{"formula": "monoclinic CuMgCdInSe₄", "sg": "Pc, No. 7", "xc": "r²SCAN+rVV10", "magnetization M [μ_B/atom]": 0.00}
{"formula": "TeO2", "sg": "P212121", "xc": "r²SCAN+rVV10", "magnetization M [μ_B/atom]": 0.00}
{"formula": "hexagonal MnRhO₃", "sg": "P6₃/mmc, No. 194", "xc": "r²SCAN+U", "remark": "the magnetic order is undecided", "magnetization M [μ_B/atom]": 0.27}
{"formula": "Gd2PdAuSe5", "sg": "P-4m2", "xc": "r²SCAN+rVV10", "remark": "the magnetic order is undecided", "magnetization M [μ_B/atom]": 0.00}
{"formula": "Fe2Ni3Si3", "sg": "Cmcm", "xc": "r²SCAN", "magnetization M [μ_B/atom]": 0.00}
{"formula": "defect chalcopyrite CdGa₂Te₄", "sg": "I-4, No. 82", "xc": "HSEsol", "magnetization M [μ_B/atom]": 0.00}
{"formula": "monoclinic Pb₂FeRuO₆", "sg": "C2/m, No. 12", "xc": "r²SCAN", "magnetization M [μ_B/atom]": 0.00}
{"formula": "monoclinic Zn₃MnVN₄", "sg": "P2₁, No. 4", "xc": "r²SCAN", "remark": "the magnetic order is undecided", "magnetization M [μ_B/atom]": 0.44}
{"formula": "ZnNi3S4", "sg": "Pmn21", "xc": "r²SCAN+rVV10", "magnetization M [μ_B/atom]": 0.00}
{"formula": "trigonal SrBiRuO₆", "sg": "P312, No. 149", "xc": "r²SCAN", "magnetization M [μ_B/atom]": 0.00}
{"formula": "orthorhombic Li₄GeS₄", "sg": "Pnma, No. 62", "xc": "r²SCANh", "magnetization M [μ_B/atom]": 0.00}
{"formula": "Ge2TaSe4", "sg": "P-3m1", "xc": "r²SCAN+rVV10", "magnetization M [μ_B/atom]": 0.00}
{"formula": "orthorhombic Mg₂IrO₄", "sg": "Imma, No. 74", "xc": "r²SCAN", "magnetization M [μ_B/atom]": 0.00}
{"formula": "tetragonal ZrSe₄", "sg": "P4/mcc, No. 124", "xc": "r²SCAN+rVV10", "magnetization M [μ_B/atom]": 0.00}
{"formula": "tetragonal Mn₂NiCu₅", "sg": "P4/mmm, No. 123", "xc": "r²SCAN", "magnetization M [μ_B/atom]": 0.00}
{"formula": "orthorhombic TiCo₅Bi", "sg": "Pmmn, No. 59", "xc": "r²SCAN", "remark": "the magnetic order is undecided", "magnetization M [μ_B/atom]": 0.99}
{"formula": "orthorhombic BaPt₅In₂", "sg": "Amm2, No. 38", "xc": "r²SCAN", "magnetization M [μ_B/atom]": 0.00}
{"formula": "orthorhombic AlMoSiO₅", "sg": "Pmc2₁, No. 26", "xc": "r²SCAN", "magnetization M [μ_B/atom]": 0.00}
{"formula": "monoclinic Cu₂O(SeO₄)", "sg": "C2/c, No. 15", "xc": "r²SCAN+U", "magnetization M [μ_B/atom]": 0.00}
{"formula": "tetragonal Zn₂Ti₃O₈", "sg": "P-4, No. 81", "xc": "r²SCAN", "magnetization M [μ_B/atom]": 0.00}
{"formula": "CoNi2P", "sg": "P63cm", "xc": "r²SCAN+rVV10", "magnetization M [μ_B/atom]": 0.00}
{"formula": "monoclinic Nb₂Rh₂B₃", "sg": "Pc, No. 7", "xc": "r²SCAN", "magnetization M [μ_B/atom]": 0.00}
{"formula": "monoclinic Ni₂ZrO₅", "sg": "P2₁/c, No. 14", "xc": "r²SCAN+U", "remark": "the magnetic order is undecided", "magnetization M [μ_B/atom]": 0.25}
{"formula": "triclinic LaCoInO₅", "sg": "P-1, No. 2", "xc": "r²SCAN+U", "magnetization M [μ_B/atom]": 0.00}
{"formula": "rhombohedral Ba₆Ni₅O₁₅", "sg": "R32, No. 155", "xc": "r²SCAN+U", "remark": "the magnetic order is undecided", "magnetization M [μ_B/atom]": 0.08}
{"formula": "Mn4AlSnGe", "sg": "P4mm", "xc": "r²SCAN", "remark": "the magnetic order is undecided", "magnetization M [μ_B/atom]": 0.08}
{"formula": "tetragonal MgBeSe₂", "sg": "I-42d, No. 122", "xc": "r²SCAN+rVV10", "magnetization M [μ_B/atom]": 0.00}
{"formula": "orthorhombic Mn₂Ni₃Ga", "sg": "Cmmm, No. 65", "xc": "r²SCAN", "magnetization M [μ_B/atom]": 1.59}
{"formula": "SrTiO", "sg": "P-3m1", "xc": "r²SCAN", "magnetization M [μ_B/atom]": 0.00}
{"formula": "cubic Bi₂O₃", "sg": "I2₁3, No. 199", "xc": "r²SCANh", "magnetization M [μ_B/atom]": 0.00}
{"formula": "La2PtGe2", "sg": "I41md", "xc": "r²SCAN", "magnetization M [μ_B/atom]": 0.05}
{"formula": "orthorhombic ZrNiCu₂", "sg": "Pmc2₁, No. 26", "xc": "r²SCAN", "magnetization M [μ_B/atom]": 0.00}